DFT results

Q: What does HISS give for a (1 0 0) slab of RhMnBaP₂ (space group I-4m2, no. 119) (d_slab = 5.9 Å)?
A: The magnetization M is 0.68 μ_B/atom.

Q: What does HSE06 hybrid DFT give for a (1 1 0) slab of post-perovskite calcium metastannate (d_slab = 12.0 Å)?
A: The conduction band minimum below the vacuum level is 3.35 eV.

Task: estimate the r2SCAN+D3(BJ) result for ordered ZnSe₀.₇₅Te₀.₂₅ (space group Pmm2, no. 25).
Answer: calculated largest Eg near the Fermi energy 1.597 eV and calculated gap between the highest occupied and lowest unoccupied levels 1.597 eV

Task: estimate the HSE06 hybrid DFT result for the (001) surface of rock-salt SrS (space group Fm-3m) (17.9 Å film).
Answer: calculated Eg (direct) 3.495 eV
Experimentally, bulk SrS (NaCl type, Fm-3m) has a smallest direct gap of 4.83 eV (single crystal, 2 K, direct gap at X point).

Q: What does r2SCAN meta-GGA give for AlPtCoTi (space group I-4m2, no. 119)?
A: The atomic volume is 13.6 Å^3/atom.

Q: What does GGA-PBEsol give for a fluorine atom occupying an oxygen lattice site (F_O) (site 5 of 5) in Li₄TeO₅ (space group P-1, no. 2) (sublattice concentration 1/20)?
A: The substitution energy E_sub is -0.23 eV.

Q: What does HSE06 hybrid DFT give for a (1 0 1) slab of Sn₄NiPd (space group P4/mmm, no. 123) (d_slab = 7.3 Å)?
A: The calculated E_gap is 0.00 eV.

Task: estimate the rVV10 result for a (1 0 0) slab of Al₂IrTi (space group I-4m2, no. 119) (d_slab = 11.7 Å).
Answer: work function Φ 4.49 eV

Q: What does MS0 give for Pb2SnSeTe2 (space group P3m1)?
A: The calculated E_gap is 0.39 eV.

Q: What does GGA-PBEsol give for a (1 0 0) slab of Zr₂HfCa₃N₆ (space group C2/m, no. 12) (d_slab = 7.0 Å)?
A: The calculated Eg (direct) is 0.661 eV.

Q: What does HSE06 hybrid DFT give for a niobium atom occupying a silicon lattice site (Nb_Si) in β-distrontium silicate (space group P2₁/c, no. 14) (sublattice concentration 1/4)?
A: The unit cell dimension a is 5.724 Å, the unit cell dimension b is 7.162 Å, the unit cell dimension c is 11.49 Å, the average bond length at the dopant site (4 nearest neighbors) is 1.894 Å and the lattice volume change on a per-atom basis is 4.429 %.

Task: estimate the SevenNet-0 (machine-learned potential) result for neutral tin on the lead site (Sn_Pb) (site 1 of 2) in SnPb₄S₅ (space group C2/m, no. 12) (30 atoms per supercell, pure elements as reference) (remark: doubtful: it includes the strain energy of another functional's geometry).
Answer: formation enthalpy 0.31 eV

Task: estimate the r2SCAN+SOC result for a calcium atom occupying a titanium lattice site (Ca_Ti) in L21 AlCu₂Ti (sublattice concentration 1/8).
Answer: substitution energy E_sub 0.80 eV

Task: estimate the GGA-PBEsol result for CSn2Pb (space group Pmn21).
Answer: DOS near EF (about ±0.4 eV) 0.401 states/eV per atom

Task: estimate the PET-MAD-S 1.6 (machine-learned potential) result for Ti₆ZrSb₆ (space group P6/mmm, no. 191).
Answer: atomic volume 19.9 Å^3/atom

Task: estimate the GGA-PBEsol result for a gallium atom occupying a zinc lattice site (Ga_Zn) in Zn₂Ni₉Ta (space group P4/mmm, no. 123) (sublattice concentration 1/8).
Answer: substitution energy E_sub -0.82 eV

Task: estimate the HSE06 hybrid DFT result for a (10-10) surface slab of CrAg₂O₂ (ca. 10 Å thick, outermost silver exchanged for copper).
Answer: calculated E_gap 0.00 eV

Task: estimate the AM05 result for neutral scandium on the hafnium site (Sc_Hf) in Co₄Hf₂ScSi₄ (space group C2/m, no. 12) (33-atom supercell).
Answer: DOS near EF (about ±0.4 eV) 0.660 states/eV per atom

Task: estimate the GAM result for a (11-20) slab of ordered Mg₀.₂₅Cd₀.₅Zn₀.₂₅S (space group R3m, no. 160) (d_slab = 10.0 Å).
Answer: VBM depth below vacuum 6.13 eV

Q: What does HSE06 hybrid DFT give for a neutral vacant indium site (Va_In) (8-fold site) in In₃Zn₈Ca₃ (space group C2/m, no. 12) (28 atoms per supercell, pure elements as reference) (remark: doubtful: it includes the strain energy of another functional's geometry)?
A: The formation enthalpy is 1.27 eV.

Q: What does r2SCAN+D3(BJ) give for a two-dimensional structure of SnHf₂Se₆ (space group P-31m, no. 162) (3-layer stack)?
A: The conduction band minimum below the vacuum level is 5.73 eV.

Task: estimate the GGA-PBEsol result for neutral carbon in an interstitial position (Cᵢ) in MoTa₇ (space group P-1, no. 2) (32-atom simulation cell, Ta-rich chemical potentials).
Answer: formation enthalpy -1.04 eV

Task: estimate the HISS result for the (10-10) surface of NiAs-type BaO (space group P63/mmc) (16.2 Å film).
Answer: conduction band minimum below the vacuum level 0.57 eV
Experiment gives BaO (Fm-3m) an electron affinity of 1 eV (single crystal, approximate value, optical).

Task: estimate the HSE06 hybrid DFT result for a gold atom occupying a copper lattice site (Au_Cu) in Al₅CuTa₂ (space group P4/mmm, no. 123) (sublattice concentration 1/4) (remark: doubtful: it includes the strain energy of another functional's geometry).
Answer: substitution energy E_sub 0.31 eV

Q: What does r2SCAN meta-GGA give for Al substituting for C (site 1 of 2) in SrZnC2N4 (space group P21/m) (1 in 8)?
A: The substitution energy E_sub is 3.32 eV.

Q: What does r2SCAN meta-GGA give for a (0 1 0) slab of PdCsTe (space group C2/m, no. 12) (d_slab = 6.9 Å)?
A: The calculated Eg (direct) is 0.385 eV.

Q: What does MS-PBEl give for the (110) surface of HfZr3Pd2 (space group P4mm) (9.3 Å film)?
A: The work function Φ is 3.63 eV.

Q: What does DFT-LDA give for a (1 0 0) slab of Cu₂Y₂O₅ (space group C2/m, no. 12) (d_slab = 5.7 Å)?
A: The work function Φ is 5.44 eV.

Task: estimate the r2SCAN+rVV10 result for an antimony atom occupying a lead lattice site (Sb_Pb) in PbPdTi (space group F-43m, no. 216) (sublattice concentration 1/8).
Answer: substitution energy E_sub -0.64 eV

Task: estimate the HSE06 hybrid DFT result for an aluminum atom occupying a zinc lattice site (Al_Zn) (site 1 of 3) in ordered Cd₀.₅Zn₀.₅Te (space group P1, no. 1) (sublattice concentration 1/6).
Answer: calculated largest Eg near the Fermi energy 1.540 eV and calculated gap between the highest occupied and lowest unoccupied levels 0.000 eV

Task: estimate the GGA-PBEsol result for the (001) surface of TaNb2W8 (space group C2/m) (6.9 Å film).
Answer: calculated E_gap 0.00 eV

Q: What does GGA-PBEsol give for VMoW₂O₈ (space group Cmmm, no. 65) (remark: doubtful)?
A: The bulk elastic modulus is 266 GPa.